First-principles data

HSE06 predicts that a (001) slab of orthorhombic Mg2GeO4 (magnesium orthogermanate) (Fddd) (8.1 Å slab) has an ionization energy of 7.73 eV.
vdW-DF3-opt1 gives a (100)-oriented tetragonal BiBaS2F surface (P4/nmm) (8.4 Å slab) an ionization energy of 5.24 eV.
HISS predicts that a (001) slab of tolovkite (IrSbS) (P2_13) (12.1 Å slab) has an ionization energy of 5.58 eV.
PBEsol gives a (001)-oriented monoclinic CuScSSe surface (C2/m) (11.7 Å slab) an ionization energy of 4.79 eV.